First-principles data

Cu4Al (P21/m), (001) surface, 12.7 Å film
functional: GGA-PBEsol
mean density of states in a window of roughly ±0.2 eV centred on E_F: 0.380 states/eV per atom

Ti3RuZn2, (101) film, roughly 9 Å in thickness, a {310} face of the cubic parent, outermost titanium substituted with hafnium
functional: BEEF-vdW
mean density of states in a window of roughly ±0.2 eV centred on E_F: 0.807 states/eV per atom
spin polarisation of the electronic states near the Fermi level: -2.41 %
max. atomic spin moment m_s: 0.584 μ_B

monoclinic CoCu2Al (#12)
functional: BEEF-vdW
mean density of states in a window of roughly ±0.2 eV centred on E_F: 0.536 states/eV per atom
average Fermi velocity: 3.967 10⁵ m/s
spin polarisation of the electronic states near the Fermi level: -24.65 %
max. atomic spin moment m_s: 0.678 μ_B

monoclinic Mg6Pt5Ag(001) surface (#10), film 13.7 angstroms in thickness
functional: r2SCAN+D3(BJ)
mean density of states in a window of roughly ±0.2 eV centred on E_F: 0.263 states/eV per atom

triclinic Sc8Hf2Zr(001) surface (#2), film 13.7 angstroms in thickness
functional: r²SCAN
mean density of states in a window of roughly ±0.2 eV centred on E_F: 1.473 states/eV per atom

monoclinic BaCuSn(110) surface (#12), film 8.3 angstroms in thickness
functional: HSE06
mean density of states in a window of roughly ±0.2 eV centred on E_F: 0.320 states/eV per atom

monoclinic SrY2Ni4Ga2(001) surface (#12), film 7.8 angstroms in thickness
functional: r2SCAN+rVV10
remark: doubtful
mean density of states in a window of roughly ±0.2 eV centred on E_F: 0.642 states/eV per atom

orthorhombic ordered Hf0.5Ti1.5Ga(110) surface (#26), film 9.5 angstroms in thickness
functional: rev-vdW-DF2
mean density of states in a window of roughly ±0.2 eV centred on E_F: 1.235 states/eV per atom

monoclinic IrPt2S6 (#12)
functional: LDA
mean density of states in a window of roughly ±0.2 eV centred on E_F: 0.441 states/eV per atom

tetragonal Sr2AgGa(110) surface (#123), film 5.4 angstroms in thickness
functional: r²SCAN
remark: doubtful
mean density of states in a window of roughly ±0.2 eV centred on E_F: 0.434 states/eV per atom

ZrNi2Ga, (110) film, thickness t ≈ 8 Å
functional: LDA
mean density of states in a window of roughly ±0.2 eV centred on E_F: 0.616 states/eV per atom

Sc3GeS2 (Immm)
functional: HSE06
mean density of states in a window of roughly ±0.2 eV centred on E_F: 0.241 states/eV per atom

tetragonal Nb5Ir4Rh (#123)
functional: GGA-PBEsol
mean density of states in a window of roughly ±0.2 eV centred on E_F: 0.817 states/eV per atom
Voigt–Reuss–Hill shear modulus: 108.6 GPa
modulus of elasticity (Hill average): 287.6 GPa
elastic stiffness c11: 443.7 GPa
elastic stiffness c12: 137.5 GPa
elastic stiffness c13: 215.2 GPa

trigonal Ti4CP2N(11-20) surface (#164), film 7.8 angstroms in thickness
functional: HSEsol
mean density of states in a window of roughly ±0.2 eV centred on E_F: 0.299 states/eV per atom

cubic RuRhAlSi(110) surface (#216), film 6.2 angstroms in thickness
functional: HSE12s
mean density of states in a window of roughly ±0.2 eV centred on E_F: 0.376 states/eV per atom

TiPd3Zn2 (P4/mmm)
functional: BEEF-vdW
mean density of states in a window of roughly ±0.2 eV centred on E_F: 0.483 states/eV per atom
spin polarisation of the electronic states near the Fermi level: 3.99 %
max. atomic spin moment m_s: 0.460 μ_B